First-principles data

- InAlP2 (space group P-4m2), Ba on In's site: HSE06 nearest-neighbour Ba–P distance, charge state +1 2.90 Å, Ba displacement from the ideal lattice site, charge state +1 0.91 Å, nearest-neighbour Ba–P distance, charge state 0 2.88 Å, Ba displacement from the ideal lattice site, charge state 0 0.67 Å, nearest-neighbour Ba–P distance, charge state -1 2.90 Å, Ba displacement from the ideal lattice site, charge state -1 0.33 Å